Calculated properties

| formula | system | method | mean length of its Si-Si bonds to the surface (before the kick) [Å] | Si-Cl bond length within the group (before the kick) [Å] | sum of Bader charges over the group's atoms prior to recoil [e] |
|---|---|---|---|---|---|
| clean Si(100)-p(2×2) buckled-dimer surface after addition of 5.1 Cl atoms per nm² | recoil ejection of SiCl from the surface, whole SiCl group kicked along the outward surface normal, 3 Si–Si bonds to the surface, group's Si atom 1.94 Å below the topmost atom, 1.18 nm² cell, 0 K | r²SCAN | 2.38 | 2.06 | -0.04 |